First-principles data

monoclinic Bi2CoHf2Ir in Pm was studied in r2SCAN shifted to the HSE06 gap, where its refractive index at 589 nm (along b) equals 4.98, its refractive index at 589 nm (at 20° from c) equals 4.99 and its refractive index at 589 nm (at 30° from a) equals 5.01.
Within r2SCAN shifted to the HSE06 gap, tetragonal Bi2ClHoO4 in P4/mmm is found to have a refractive index at 589 nm (across c) of 2.32 and a refractive index at 589 nm (along c) of 2.25.